First-principles data

transition-state theory on PBEsol with r²SCAN+rVV10's prefactor predicts that a single Mg adatom at a square-microfacet (A-type) step on the Ir(111) surface (remark: the same calculation in r2SCAN+rVV10 missed its lab check on barriers) has a single-path hop rate of a step-attached adatom along the step foot at 25 °C of 480000 s⁻¹, a single-path hop rate of a step-attached adatom along the step foot at 100 °C of 1.3e+07 s⁻¹, a single-path hop rate of a step-attached adatom along the step foot at 250 °C of 5.3e+08 s⁻¹ and a single-path hop rate of a step-attached adatom along the step foot at 400 °C of 4.2e+09 s⁻¹.